[DFT-PBEsol] gamma-Y2Si2O7 (P21/c), -0.75% biaxial strain in the (001) plane: reciprocal of the direction-averaged inverse hole effective mass = 2.168 mₑ, E_strain = 1.092 meV per atom, direction-averaged in-plane stress σ_ip (positive for tension) = -1.745 GPa
[DFT-PBE] hexagonal tungsten bronze W3NaO9 (P6/mmm, No. 191): atomic volume = 14.2 Å^3/atom
[DFT-r2SCAN] Ge2C (Imm2, No. 44): theoretical density = 5.797 g/cm^3, average nearest-neighbour interatomic distance = 2.065 angstrom, lattice parameter a = 3.468 angstrom, lattice parameter b = 10.48 angstrom, c-axis lattice parameter = 4.957 angstrom, average nearest-neighbor distance at the 4-coordinate C site = 2.042 angstrom
[HSE06@PBE] InPO3 (R3m, No. 160), +1.5% uniaxial strain along [11-20], other dimensions held: calculated smallest valence-to-conduction band gap at the same k-point = 1.988 eV